DFT results

Y3FeC3 [Cmcm, no. 63] by r2SCAN => formation energy -0.34 eV per atom
Zr2Pt3Ga5 [Cmc21, no. 36] by r2SCAN => formation energy -0.85 eV per atom
La3Ni2Sn7 [Cmmm, no. 65] by r2SCAN => formation energy -0.66 eV per atom
Y4RhPd3 [Pmm2] by r2SCAN => formation energy -0.90 eV per atom
NiPd3Al4 [P4/mmm, no. 123] by r2SCAN => formation energy -0.83 eV per atom
Pd3Au13 [Amm2, no. 38] by r2SCAN => formation energy -0.07 eV per atom
La6PtSe3S2 [C2/m, no. 12] by r²SCAN+rVV10 => formation energy -2.15 eV per atom
Pt2ZnAl [P4/mmm, no. 123] by r2SCAN => formation energy -0.86 eV per atom
TlInMo2O8 [Pnma, no. 62] by r2SCAN => formation energy -1.96 eV per atom
C12H26O2 [P21/c, no. 14] by r²SCAN+rVV10 => formation energy -0.27 eV per atom
CsHTe [Amm2, no. 38] by r²SCAN+rVV10 => formation energy -0.72 eV per atom
NaCaHoH6 [P-6, no. 174] by r2SCAN => formation energy -0.63 eV per atom
Pb2CuPuS5 [Cmc21, no. 36] by r2SCAN => formation energy -0.91 eV per atom
CuCoIrS4 [Imma, no. 74] by r2SCAN => formation energy -0.50 eV per atom
Hf6CO [C2/m, no. 12] by r2SCAN => formation energy -0.94 eV per atom
VPt2Zn [P4/mmm, no. 123] by r2SCAN => formation energy -0.66 eV per atom